ordered Mn$_3$In$_{0.5}$Ga$_{0.5}$C (space group Fm$\bar{3}$m), +2% uniaxial deformation along [001] by AM05 → calculated E$_{gap}$ 0.00 eV
ordered Hg$_{0.6}$Zn$_{0.4}$Te (space group R3m) by DFT-HSE06 → calculated E$_{gap}$ 0.56 eV
Al3PAs2 (space group Imm2) by DFT-HSE06 → calculated E$_{gap}$ 2.12 eV
Cr$_3$Mo$_2$WB$_6$ (space group C2) by DFT-HSE06 → calculated E$_{gap}$ 0.00 eV
Cr$_3$Si (space group Pm$\bar{3}$n), -3% (111) biaxial strain, out-of-plane dimension fixed by DFT-HSE06 → calculated E$_{gap}$ 0.00 eV; vs observed: unstrained Cr3Si (A15, Pm-3n): band gap 0 eV (metallic, no gap)
Mg4SeTe3 (space group R3m), on the lattice of Mg4STe3 by DFT-HSE06 → calculated E$_{gap}$ 2.90 eV
Zr$_3$S$_5$Se (space group Cm) by HSE06+D3(BJ) → calculated E$_{gap}$ 1.19 eV
NaAgCdGeSe$_4$ (space group I$\bar{4}$), +0.5% uniaxial deformation along [100] by DFT-HSE06 → calculated E$_{gap}$ 1.83 eV